We ran non-spin-polarized r²SCAN+rVV10//rev-vdW-DF2 in VASP on the reaction cyclo[C(CC)CCCHCHCH]* → cyclo[C(C)CCCHCHCH]* + C* on Ru(10-15) (remark: the same calculation in rev-vdW-DF2 missed its lab check; these minima needn't be the lowest) and found that its forward energy barrier measured from the nearest reactant-side minimum along the reaction path is 1.511 eV and its reverse activation energy relative to the adjacent product-side local minimum is 0.705 eV.

We ran non-spin-polarized r²SCAN+rVV10//rev-vdW-DF2 in VASP on the reaction ring-C6* → chain-C6* on δ-Ni2Si(100) (chain-C6: a chain of bare carbon atoms, ring-C6: a ring of bare carbon atoms) (remark: the same calculation in rev-vdW-DF2 missed its lab check; these minima needn't be the lowest) and found that its forward energy barrier measured from the nearest reactant-side minimum along the reaction path is 0.268 eV and its reverse activation energy relative to the adjacent product-side local minimum is 0.827 eV.

We ran non-spin-polarized r²SCAN+rVV10//rev-vdW-DF2 on the reaction HF* → F* + H* on IrAl(110) (remark: the same calculation in rev-vdW-DF2 missed its lab check; these minima needn't be the lowest) and found that its forward energy barrier measured from the nearest reactant-side minimum along the reaction path is 0.018 eV and its reverse activation energy relative to the adjacent product-side local minimum is 1.115 eV.

We ran non-spin-polarized r²SCAN+rVV10//rev-vdW-DF2 in VASP on the breakup of surface-bound C₂H₅ into adsorbed CH₃ and CH₂ fragments on the (100) face of TiN (remark: the same calculation in rev-vdW-DF2 missed its lab check; these minima needn't be the lowest) and found that its forward energy barrier measured from the nearest reactant-side minimum along the reaction path is 1.482 eV and its reverse activation energy relative to the adjacent product-side local minimum is 0.793 eV.

We ran non-spin-polarized r²SCAN+rVV10//rev-vdW-DF2 on splitting of SiI₂* into SiI* and I* on the CoSi(100) facet (remark: the same calculation in rev-vdW-DF2 missed its lab check; these minima needn't be the lowest) and found that its forward energy barrier measured from the nearest reactant-side minimum along the reaction path is 0.264 eV and its reverse activation energy relative to the adjacent product-side local minimum is 0.082 eV.

When the reaction CHC* → CH* + C* on HfN(100) is calculated with non-spin-polarized r²SCAN+rVV10//rev-vdW-DF2 in VASP (remark: the same calculation in rev-vdW-DF2 missed its lab check; these minima needn't be the lowest), the forward energy barrier measured from the nearest reactant-side minimum along the reaction path is 2.269 eV and the reverse activation energy relative to the adjacent product-side local minimum is 1.250 eV.

We ran non-spin-polarized r²SCAN+rVV10//rev-vdW-DF2 on the reaction cyclo[CCHCHCHCH]* → CHCHCHCHC* on C54-TiSi2(111) (remark: the same calculation in rev-vdW-DF2 missed its lab check; these minima needn't be the lowest) and found that its forward energy barrier measured from the nearest reactant-side minimum along the reaction path is 1.134 eV and its reverse activation energy relative to the adjacent product-side local minimum is 0.505 eV.

When the reaction Mo(NH2)(OH)* + H* → Mo(NH2)* + H2O* on β-Mo2N(001) is calculated with non-spin-polarized r²SCAN+rVV10//rev-vdW-DF2 (remark: the same calculation in rev-vdW-DF2 missed its lab check; these minima needn't be the lowest), the forward energy barrier measured from the nearest reactant-side minimum along the reaction path is 1.426 eV and the reverse activation energy relative to the adjacent product-side local minimum is 0.573 eV.

When the reaction SiFI3* → SiFI2* + I* on NiSi(111) is calculated with non-spin-polarized r²SCAN+rVV10//rev-vdW-DF2 in VASP (remark: the same calculation in rev-vdW-DF2 missed its lab check; these minima needn't be the lowest), the forward energy barrier measured from the nearest reactant-side minimum along the reaction path is 0.151 eV and the reverse activation energy relative to the adjacent product-side local minimum is 1.735 eV.

When the reaction CH3NH* → CH2NH* + H* on CsCl-type RuSi(110) is calculated with non-spin-polarized r²SCAN+rVV10//rev-vdW-DF2 in VASP (remark: the same calculation in rev-vdW-DF2 missed its lab check; these minima needn't be the lowest), the forward energy barrier measured from the nearest reactant-side minimum along the reaction path is 0.873 eV and the reverse activation energy relative to the adjacent product-side local minimum is 0.249 eV.

When the reaction CNH* → NH* + C* on Al3Sc(111) is calculated with non-spin-polarized r²SCAN+rVV10//rev-vdW-DF2 in VASP (remark: the same calculation in rev-vdW-DF2 missed its lab check; these minima needn't be the lowest), the forward energy barrier measured from the nearest reactant-side minimum along the reaction path is 0.283 eV and the reverse activation energy relative to the adjacent product-side local minimum is 1.124 eV.

When splitting of CH₂OH* into HCHO* and H* on the NbSi₂(10-12) facet is calculated with non-spin-polarized r²SCAN+rVV10//rev-vdW-DF2 (remark: the same calculation in rev-vdW-DF2 missed its lab check; these minima needn't be the lowest), the forward energy barrier measured from the nearest reactant-side minimum along the reaction path is 0.894 eV and the reverse activation energy relative to the adjacent product-side local minimum is 0.805 eV.

We ran non-spin-polarized r²SCAN+rVV10//rev-vdW-DF2 in VASP on the breakup of surface-bound SiICH₂CHCH₂ into adsorbed CH₂CHCH₂ and SiI fragments on the (011) face of PtSi (remark: the same calculation in rev-vdW-DF2 missed its lab check; these minima needn't be the lowest) and found that its forward energy barrier measured from the nearest reactant-side minimum along the reaction path is 0.031 eV and its reverse activation energy relative to the adjacent product-side local minimum is 0.107 eV.

We ran non-spin-polarized r²SCAN+rVV10//rev-vdW-DF2 on the reaction Hacac* → acac* + H* on Mo(321) (Hacac: acetylacetone (enol), acac: acetylacetonate) (remark: the same calculation in rev-vdW-DF2 missed its lab check; these minima needn't be the lowest) and found that its forward energy barrier measured from the nearest reactant-side minimum along the reaction path is 0.555 eV and its reverse activation energy relative to the adjacent product-side local minimum is 1.671 eV.

When the reaction Si3H8* → SiH3SiHSiH3* + H* on MnP-type RhSi(011) is calculated with non-spin-polarized r²SCAN+rVV10//rev-vdW-DF2 in VASP (remark: the same calculation in rev-vdW-DF2 missed its lab check; these minima needn't be the lowest), the forward energy barrier measured from the nearest reactant-side minimum along the reaction path is 0.235 eV and the reverse activation energy relative to the adjacent product-side local minimum is 1.066 eV.

When splitting of SiH₃CH₂CHCH₂* into SiH₂CH₂CHCH₂* and H* on the CoSi₂(111) facet is calculated with non-spin-polarized r²SCAN+rVV10//rev-vdW-DF2 in VASP (remark: the same calculation in rev-vdW-DF2 missed its lab check; these minima needn't be the lowest), the forward energy barrier measured from the nearest reactant-side minimum along the reaction path is 0.173 eV and the reverse activation energy relative to the adjacent product-side local minimum is 0.905 eV.

When the reaction cyclo[C(CHCH)CHCHCHCH]* → cyclo[C(CCH)CHCHCHCH]* + H* on CoAl(110) is calculated with non-spin-polarized r²SCAN+rVV10//rev-vdW-DF2 (remark: the same calculation in rev-vdW-DF2 missed its lab check; these minima needn't be the lowest), the forward energy barrier measured from the nearest reactant-side minimum along the reaction path is 0.587 eV and the reverse activation energy relative to the adjacent product-side local minimum is 0.982 eV.

When BHN(CH₃)₂* → N(CH₃)₂* + BH* on W(110) is calculated with non-spin-polarized r²SCAN+rVV10//rev-vdW-DF2 (remark: the same calculation in rev-vdW-DF2 missed its lab check; these minima needn't be the lowest), the forward energy barrier measured from the nearest reactant-side minimum along the reaction path is 1.067 eV and the reverse activation energy relative to the adjacent product-side local minimum is 1.027 eV.

We ran non-spin-polarized r²SCAN+rVV10//rev-vdW-DF2 in VASP on HCOOH* → COOH* + H* on Ir(211) (remark: the same calculation in rev-vdW-DF2 missed its lab check; these minima needn't be the lowest) and found that its forward energy barrier measured from the nearest reactant-side minimum along the reaction path is 0.014 eV and its reverse activation energy relative to the adjacent product-side local minimum is 1.179 eV.

We ran non-spin-polarized r²SCAN+rVV10//rev-vdW-DF2 in VASP on splitting of Al(C₂H₅)Cl₂* into Al(C₂H₅)Cl* and Cl* on the RuAl(100) facet (remark: the same calculation in rev-vdW-DF2 missed its lab check; these minima needn't be the lowest) and found that its forward energy barrier measured from the nearest reactant-side minimum along the reaction path is 0.652 eV and its reverse activation energy relative to the adjacent product-side local minimum is 0.056 eV.

We ran non-spin-polarized r²SCAN+rVV10//rev-vdW-DF2 on splitting of SiH₂* into SiH* and H* on the TaSi₂(10-12) facet (remark: the same calculation in rev-vdW-DF2 missed its lab check; these minima needn't be the lowest) and found that its forward energy barrier measured from the nearest reactant-side minimum along the reaction path is 0.029 eV and its reverse activation energy relative to the adjacent product-side local minimum is 0.134 eV.

When the reaction CNH2* → NH2* + C* on Al3Ta(110) is calculated with non-spin-polarized r²SCAN+rVV10//rev-vdW-DF2 (remark: the same calculation in rev-vdW-DF2 missed its lab check; these minima needn't be the lowest), the forward energy barrier measured from the nearest reactant-side minimum along the reaction path is 0.780 eV and the reverse activation energy relative to the adjacent product-side local minimum is 2.070 eV.

When the reaction HN(CH3)2* → N(CH3)2* + H* on hexagonal MoSi2(10-11) is calculated with non-spin-polarized r²SCAN+rVV10//rev-vdW-DF2 (remark: the same calculation in rev-vdW-DF2 missed its lab check; these minima needn't be the lowest), the forward energy barrier measured from the nearest reactant-side minimum along the reaction path is 0.493 eV and the reverse activation energy relative to the adjacent product-side local minimum is 0.720 eV.

We ran non-spin-polarized r²SCAN+rVV10//rev-vdW-DF2 in VASP on splitting of CH₂NH₂* into CHNH₂* and H* on the NiAl(110) facet (remark: the same calculation in rev-vdW-DF2 missed its lab check; these minima needn't be the lowest) and found that its forward energy barrier measured from the nearest reactant-side minimum along the reaction path is 0.602 eV and its reverse activation energy relative to the adjacent product-side local minimum is 0.409 eV.